Simulation summary

amorphous SiO2 with 4.1 OH per nm², O atom (in C4H8O; bonded to C, and to Si of the surface; accepting an H bond from O) of reacted butanal (inserted into a surface Si-O bond), coverage 0.69 per nm² | r²SCAN ΔSCF on r²SCAN+rVV10 geometries (remark: its lab check passed, but had no case like this; one small patch, and a learned potential made the glass; the surface is metastable, as it has a lower form; other products may be lower) | O 1s XPS peak position on a binding-energy scale zeroed at the adsorbate-free surface's vacuum level and calibrated with one measured line 538.45 eV | O 1s binding energy shift relative to the substrate peak 0.24 eV | O 1s XPS shift due to initial-state effects, measured from the substrate's own peak 0.41 eV | O 1s final-state shift vs. the substrate line -0.17 eV
hydroxylated monoclinic ZrO2(-111), with 4.5 bridging OH per nm², O atom (bonded to Mo, and to Zr of the surface) of intact adsorbed MoO2Cl2, coverage 0.75 per nm² | HSE06 ΔSCF on r²SCAN+rVV10 geometries (remark: its lab check passed, but had no case like this; a bond of the surface opens) | O 1s XPS peak position on a binding-energy scale zeroed at the adsorbate-free surface's vacuum level and calibrated with one measured line 535.67 eV | O 1s binding energy shift relative to the substrate peak 1.03 eV
adsorbate-free Mo (110) facet, O atom (bonded to 3 Mo of the surface) of the adsorbed product of the step OH* → O* + H* (earlier: OH is adsorbed alone), coverage 0.89 per nm² | PBEsol ΔSCF on r²SCAN+rVV10 geometries (remark: the product may have lower forms) | O 1s core-level binding energy (CLBE, Fermi-level reference, aligned to one measured peak) 530.54 eV
MIM structure with a monoclinic HfO2(010) dielectric, TiN(001) electrodes and 3.7 × 10¹⁴ cm⁻² of excess O, O atom (bonded to 1 H at 0.97 Å, 1 Ti at 2.05 Å and 1 Hf at 2.06 Å; bonded to the added H; 2.0 Å into the monoclinic HfO2(010) from the electrode's outer plane) at interstitial H (2.2 Å into the monoclinic HfO2(010) from the electrode's outer plane) in a stack | PBEsol ΔSCF on r²SCAN geometries (remark: atoms' shifts narrowly missed their lab check; one small model of the interface; the oxide's binding energies are probably too high) | O 1s core-electron binding energy (CEBE) from the Fermi level, with one-line calibration to experiment 531.81 eV
amorphous InGaZnO4 surface with OH at an areal density of 6.9 nm⁻², surface O atom (bonded to H and In, and to Al of the adsorbate; donating an H bond to O; 0.1 Å above the adsorbate-free surface's top heavy atom) beside the adsorbed product of the step O-AlCl2* + H2O → O-AlCl(OH)* + HCl (earlier: AlCl3 monomer binds at O-H and loses Cl as HCl), coverage 0.86 per nm² | PBEsol ΔSCF on r²SCAN+rVV10 geometries (remark: its lab check passed, but had no case like this; one small patch, and a learned potential made the glass; the surface is metastable, as it has a lower form; the product may have lower forms) | O 1s XPS peak position on a binding-energy scale zeroed at the adsorbate-free surface's vacuum level and calibrated with one measured line 536.39 eV | O 1s binding energy shift relative to the substrate peak 1.75 eV
clean α-Al2O3(0001) surface, surface O atom (bonded to 5 Al; 2.2 Å below the adsorbate-free surface's top heavy atom; one of 2 alike) beside the adsorbed product of the step HfCl4 → HfCl3* + Cl*, coverage 0.73 per nm² | PBEsol ΔSCF on r²SCAN+rVV10 geometries (remark: its lab check passed, but had no case like this; the product may have lower forms) | O 1s XPS peak position on a binding-energy scale zeroed at the adsorbate-free surface's vacuum level and calibrated with one measured line 536.01 eV | O 1s binding energy shift relative to the substrate peak 0.54 eV
Ru(0001), with a quarter layer of O in hcp hollows (2×2), surface O atom (bonded to 3 Ru, and to Al of the adsorbate; 0.2 Å above the adsorbate-free surface's top heavy atom) beside reacted AlMe3 (split into C2H6Al (on O and Ru) and CH3 (on Ru)), coverage 0.99 per nm² | r²SCAN ΔSCF on r²SCAN+rVV10 geometries (remark: its lab check passed, but had no case like this; other products may be lower) | O 1s core-level binding energy (CLBE, Fermi-level reference, aligned to one measured peak) 530.61 eV
bare monoclinic-phase HfO2 (001) substrate, surface O atom (bonded to 2 Hf, and to C of the adsorbate; 0.2 Å above the adsorbate-free surface's top heavy atom) beside intact adsorbed acetylacetone (enol), coverage 0.95 per nm² | HSE06 ΔSCF on r²SCAN+rVV10 geometries (remark: its lab check passed, but had no case like this; the surface is metastable, as it has a lower form; at best metastable, as a reacted form is lower; a bond of the surface opens) | O 1s XPS peak position on a binding-energy scale zeroed at the adsorbate-free surface's vacuum level and calibrated with one measured line 537.03 eV | O 1s binding energy shift relative to the substrate peak 0.98 eV
TiN(111), with a full layer of O in the places of the next N, surface O atom (bonded to 3 Ti; level with the surface's top heavy atom; one of 12 alike) | r²SCAN ΔSCF on r²SCAN+rVV10 geometries (remark: its lab check passed, but had no case like this; an idealized termination) | O 1s core-level binding energy (CLBE, Fermi-level reference, aligned to one measured peak) 529.99 eV
bare, unpassivated (100) MgO, O atom (bonded to C, and to Mg of the surface) of intact adsorbed HCOOH, coverage 0.71 per nm² | HSE06 ΔSCF on r²SCAN+rVV10 geometries (remark: at best metastable, as a reacted form is lower) | O 1s XPS peak position on a binding-energy scale zeroed at the adsorbate-free surface's vacuum level and calibrated with one measured line 534.95 eV | O 1s binding energy shift relative to the substrate peak 1.26 eV
bare Cu(111), O atom (bonded to 3 Cu of the surface) of reacted N2O (split into N2 (on Cu) and O (on Cu)), coverage 1.14 per nm² | RPBE ΔSCF on r²SCAN+rVV10 geometries (remark: other products may be lower) | O 1s core-level binding energy (CLBE, Fermi-level reference, aligned to one measured peak) 528.84 eV
clean NiSi(010) surface (indexed in Pnma with b as the shortest axis), O atom (bonded to 2 O) of intact adsorbed O3, coverage 0.89 per nm² | RPBE ΔSCF on r²SCAN+rVV10 geometries (remark: its lab check passed, but had no case like this; the thin slab distorts; the surface is metastable, as it has a lower form; at best metastable, as a reacted form is lower) | O 1s core-level binding energy (CLBE, Fermi-level reference, aligned to one measured peak) 532.59 eV